{"compound": "SiAs2O7", "space_group": "P6_3/m, no. 176", "method": "r2SCAN", "average volume per atom [Å³/atom]": 12.8}
{"compound": "Pt2Be (100) surface", "space_group": "Fm-3m, no. 225", "system": "another cut", "method": "PBE", "work function [eV]": 5.04}
{"compound": "LaPtCuSn2 (101) surface", "space_group": "P4/nmm, no. 129", "method": "r2SCAN", "C adsorption energy (r2SCAN) [eV]": 3.02, "CH3 adsorption energy using the regularized-restored SCAN (r²SCAN) functional [eV]": 0.50, "ΔE(C*) − ΔE(CH3*) computed with r2SCAN [eV]": 2.52}
{"compound": "alpha-BiB3O6", "space_group": "C2", "method": "r2SCAN", "theoretical minimum direct band gap [eV]": 4.96}
{"compound": "Gd3O4I", "space_group": "I-4m2", "method": "BEEF-vdW", "remark": "the magnetic order is undecided", "largest atom-resolved magnetic moment [μ_B]": 6.79, "μ_0M_s [T]": 0.49, "energy gain of the FM state over the most stable alternative spin configuration [meV per magnetic atom]": -5}
{"compound": "ZnTe", "method": "HSE06+D3", "theoretical E_gap [eV]": 2.42, "lab value": "band gap = 2.2 eV (approximate)"}
{"compound": "FeB-type ZrGe", "method": "r2SCAN", "calculated density [g/cc]": 7.23, "formation energy with respect to competing phases [meV atom⁻¹]": -27, "cohesive energy (E_coh) [eV per atom]": 5.66, "density of states at the Fermi energy [per eV per atom]": 0.17}
{"compound": "Ba4RhPt3 (10-10) surface", "space_group": "P-3m1, no. 164", "method": "r2SCAN", "work function [eV]": 1.63}